First-principles data

α-cristobalite SiO2(101) with 4.9 single silanols per nm², reaction O-SiH(NMe2)2* + NH2 → O-Si(NMe2)2* + NH3 (hydrogen abstraction by a radical; following O-H* + SiH(NMe2)3 → O-SiH(NMe2)2* + HNMe2; the grafted Si is bonded to one O of the surface), 1.63 nm² cell by transition-state theory on HSE06-D3(BJ)//r2SCAN+rVV10 with a ωB97M-V cluster correction (remark: not checked against measurements; depends by tenths of an eV on whether the radical is hydrogen-bonded; depends on whether the radical takes a hydrogen bond) -> decadic logarithm of the rate of passage over the barrier (s⁻¹ per empty site) starting from gas at 1 Torr and 100 °C 3.3, decadic logarithm of the rate of passage over the barrier (s⁻¹ per empty site) starting from gas at 1 Torr and 200 °C 3.1, decadic logarithm of the rate of passage over the barrier (s⁻¹ per empty site) starting from gas at 1 Torr and 300 °C 2.9, decadic logarithm of the rate of passage over the barrier (s⁻¹ per empty site) starting from gas at 1 Torr and 400 °C 2.9, log10 of the first-order rate constant in s⁻¹ for barrier crossing from the adsorbed state at 100 °C 10.1, log10 of the first-order rate constant in s⁻¹ for barrier crossing from the adsorbed state at 200 °C 10.6
otherwise H-covered Si(110), reaction GeH4(g) → GeH3* + H* (dissociative adsorption) at two bonded surface atoms (bare Ge and bare Ge), 1.25 nm² cell by transition-state theory on HSE06-D3(BJ)//r2SCAN+rVV10 with a CCSD(T) cluster correction (remark: r2SCAN+rVV10 missed its lab check on barriers) -> decadic logarithm of the rate per available site in 1/s, from the gas phase over the barrier, at 1 Torr and 400 °C -1.4, decadic logarithm of the rate per available site in 1/s, from the gas phase over the barrier, at 1 Torr and 600 °C -0.3, decadic logarithm of the rate per available site in 1/s, from the gas phase over the barrier, at 1 Torr and 800 °C 0.4, decadic logarithm of the rate per available site in 1/s, from the gas phase over the barrier, at 1 Torr and 1000 °C 0.9, log₁₀ of the first-order rate constant for reaction from the adsorbed state, in s⁻¹, at 400 °C 5.8, log₁₀ of the first-order rate constant for reaction from the adsorbed state, in s⁻¹, at 600 °C 7.2
Ge(111), with one Cl on each top Ge atom, etch step H(g) → H (on its neighbour Ge), with none of the surface's bonds parted (the first reaction of H• near the Ge-Ge back bond of (*Ge)3GeCl), 1.25 nm² cell by transition-state theory on rev-vdW-DF2//r2SCAN+rVV10 (remark: r2SCAN+rVV10 missed its lab check on barriers; a lower path may exist; another bond may react more easily; semilocal DFT tends to lower or remove radicals' barriers; the saddle may be that of another motion) -> log10 of the rate in s⁻¹ at which a free site reacts over the barrier with the gas at 1 Torr, 25 °C 4.1, log10 of the rate in s⁻¹ at which a free site reacts over the barrier with the gas at 1 Torr, 250 °C 4.6, log10 of the rate in s⁻¹ at which a free site reacts over the barrier with the gas at 1 Torr, 600 °C 4.9
H-covered Si(110), reaction AsH3(g) + H* → AsH2* + H2(g) (exchange with a surface group; the two bonds swap partners) at a surface Si atom, 1.25 nm² cell by transition-state theory on RPBE//r2SCAN+rVV10 (remark: not checked against measurements) -> decadic logarithm of the rate per available site in 1/s, from the gas phase over the barrier, at 1 Torr and 400 °C -13.7, decadic logarithm of the rate per available site in 1/s, from the gas phase over the barrier, at 1 Torr and 600 °C -9.8, decadic logarithm of the rate per available site in 1/s, from the gas phase over the barrier, at 1 Torr and 800 °C -7.3, decadic logarithm of the rate per available site in 1/s, from the gas phase over the barrier, at 1 Torr and 1000 °C -5.5
hydroxylated rutile SnO2(110), with 4.7 terminal OH and 4.7 bridging OH per nm², reaction O-H* + MoO2Cl2 → O-MoO2Cl* + HCl (first ligand exchange), 1.29 nm² cell by transition-state theory on RPBE//r2SCAN+rVV10 (remark: r2SCAN+rVV10 missed its lab check on barriers; sensitive to the slab's thickness) -> decadic logarithm of the rate per available site in 1/s, from the gas phase over the barrier, at 1 Torr and 100 °C -11.4, decadic logarithm of the rate per available site in 1/s, from the gas phase over the barrier, at 1 Torr and 200 °C -8.9, decadic logarithm of the rate per available site in 1/s, from the gas phase over the barrier, at 1 Torr and 300 °C -7.2, decadic logarithm of the rate per available site in 1/s, from the gas phase over the barrier, at 1 Torr and 400 °C -6.0
β-Si3N4(0001) with 6.0 OH and 6.0 NH per nm², etch step (*N)2(*NH)Si(OH) + H2O(g) → (*N)(*NH)Si(OH)2 + *NH (H2O breaking the Si-N back bond (to *N)), 1.50 nm² cell by transition-state theory on HSE06-D3(BJ)//r2SCAN+rVV10 (remark: r2SCAN+rVV10 missed its lab check on barriers; the surface is metastable, as it has a lower form) -> log base 10 of the number of barrier crossings per second per open site from the gas at 25 °C and 1 Torr -23.2, log base 10 of the number of barrier crossings per second per open site from the gas at 250 °C and 1 Torr -12.6, log base 10 of the number of barrier crossings per second per open site from the gas at 600 °C and 1 Torr -6.8, base-10 logarithm of the first-order rate constant in s⁻¹ for reaction of the adsorbed reactant at 25 °C -21.2, base-10 logarithm of the first-order rate constant in s⁻¹ for reaction of the adsorbed reactant at 250 °C -6.9, base-10 logarithm of the first-order rate constant in s⁻¹ for reaction of the adsorbed reactant at 600 °C 0.7
clean alpha-Al$_{2}$O$_{3}$ (0001), etch step *Al + *OH + HBr(g) → *Al-Br + H2O(g) (HBr turning OH into H2O; once the site has reacted with 1 HBr), 1.37 nm² slab model by transition-state theory on r2SCAN+rVV10 (remark: not checked against measurements; the barrier may be largely the molecule's release from another site; the products lie above the transition state) -> log base 10 of the number of barrier crossings per second per open site from the gas at 600 °C and 1 Torr 3.9, base-10 logarithm of the first-order rate constant in s⁻¹ for reaction of the adsorbed reactant at 25 °C 1.3, base-10 logarithm of the first-order rate constant in s⁻¹ for reaction of the adsorbed reactant at 250 °C 6.2, base-10 logarithm of the first-order rate constant in s⁻¹ for reaction of the adsorbed reactant at 600 °C 8.8
clean Si0.25Ge0.75(001)-2×1, strained to the lattice of Si (−3.0%), reaction PH3(g) → PH2* + H* (dissociative adsorption) at the two atoms of one dimer (bare Si and bare Si), 2.36 nm² cell by transition-state theory on rev-vdW-DF2//r2SCAN+rVV10 (remark: r2SCAN+rVV10 missed its lab check on barriers; one random arrangement of the alloy) -> decadic logarithm of the rate per available site in 1/s, from the gas phase over the barrier, at 1 Torr and 300 °C 4.5, decadic logarithm of the rate per available site in 1/s, from the gas phase over the barrier, at 1 Torr and 400 °C 4.2, decadic logarithm of the rate per available site in 1/s, from the gas phase over the barrier, at 1 Torr and 500 °C 4.0, log₁₀ of the first-order rate constant for reaction from the adsorbed state, in s⁻¹, at 300 °C 7.0, log₁₀ of the first-order rate constant for reaction from the adsorbed state, in s⁻¹, at 400 °C 7.8, log₁₀ of the first-order rate constant for reaction from the adsorbed state, in s⁻¹, at 500 °C 8.4
AlN(10-10), with one NH2 on each top Al and one H on each top N, reaction N-AlEt2* + H → N-AlEt* + C2H6 (ligand's removal by a hydrogen atom; following N-H* + AlEt3 → N-AlEt2* + C2H6; the grafted Al is bonded to one N and one NH2 of the surface), 0.93 nm² cell by transition-state theory on r2SCAN+rVV10 (remark: not checked against measurements) -> decadic logarithm of the rate per available site in 1/s, from the gas phase over the barrier, at 1 Torr and 100 °C -2.0, decadic logarithm of the rate per available site in 1/s, from the gas phase over the barrier, at 1 Torr and 200 °C -0.5, decadic logarithm of the rate per available site in 1/s, from the gas phase over the barrier, at 1 Torr and 300 °C 0.5, decadic logarithm of the rate per available site in 1/s, from the gas phase over the barrier, at 1 Torr and 400 °C 1.2, log₁₀ of the first-order rate constant for reaction from the adsorbed state, in s⁻¹, at 100 °C 3.0, log₁₀ of the first-order rate constant for reaction from the adsorbed state, in s⁻¹, at 200 °C 5.0
monolayer h-BN, etch step ClF3(g) → ClF2 (near the surface, with no covalent bond to it) + F (on 1 B), where the ClF2 is held as an anion (ClF3 breaking its Cl-F bond), 1.35 nm² slab model by transition-state theory on RPBE//r2SCAN+rVV10 (remark: not checked against measurements; a spin crossing wasn't calculated; its electronic state is in doubt) -> log base 10 of the number of barrier crossings per second per open site from the gas at 25 °C and 1 Torr -10.2, log base 10 of the number of barrier crossings per second per open site from the gas at 250 °C and 1 Torr -4.9, log base 10 of the number of barrier crossings per second per open site from the gas at 600 °C and 1 Torr -1.8
4H-polytype SiC(11$\bar{2}$0) covered by H, reaction SiH3(g) + H* → SiH4(g) (abstraction by a radical) at a surface Si atom, lateral cell area of 1.07 nm² by transition-state theory on ωB97M-V//r2SCAN+rVV10 with a CCSD(T) cluster correction (remark: r2SCAN+rVV10 missed its lab check on barriers; a barrierless path may exist) -> decadic logarithm of the rate per available site in 1/s, from the gas phase over the barrier, at 1 Torr and 1100 °C 4.5
hydroxylated anatase TiO2(001), with 4.7 terminal OH per nm², reaction (O)2TiCl2* + H2O → (O)2TiCl(OH)* + HCl (co-reactant's ligand exchange; following O-H* + TiCl4 → O-TiCl3* + HCl and then O-H* + O-TiCl3* → (O)2TiCl2* + HCl; the grafted Ti is bonded to two O of the surface), 1.28 nm² cell by transition-state theory on r2SCAN+rVV10 (remark: this method missed its lab check on barriers; the products lie above the transition state) -> decadic logarithm of the rate per available site in 1/s, from the gas phase over the barrier, at 1 Torr and 100 °C 3.4, decadic logarithm of the rate per available site in 1/s, from the gas phase over the barrier, at 1 Torr and 200 °C 2.9, decadic logarithm of the rate per available site in 1/s, from the gas phase over the barrier, at 1 Torr and 300 °C 2.6, decadic logarithm of the rate per available site in 1/s, from the gas phase over the barrier, at 1 Torr and 400 °C 2.4, log₁₀ of the first-order rate constant for reaction from the adsorbed state, in s⁻¹, at 100 °C 5.3, log₁₀ of the first-order rate constant for reaction from the adsorbed state, in s⁻¹, at 200 °C 6.9
otherwise bare β2(2×4)-reconstructed GaAs(001) surface, reaction H2(g) + Cl* → H* + HCl(g) (exchange with a surface group; the molecule's H atom bonds to the surface group's Cl atom, and the rest of the molecule stays on the surface) at a surface Ga atom at the trench's edge, H on an adjacent As, 2.55 nm² surface cell by transition-state theory on ωB97M-V//r2SCAN+rVV10 (remark: not checked against measurements) -> decadic logarithm of the rate per available site in 1/s, from the gas phase over the barrier, at 1 Torr and 400 °C -7.7, decadic logarithm of the rate per available site in 1/s, from the gas phase over the barrier, at 1 Torr and 550 °C -5.6, decadic logarithm of the rate per available site in 1/s, from the gas phase over the barrier, at 1 Torr and 700 °C -4.1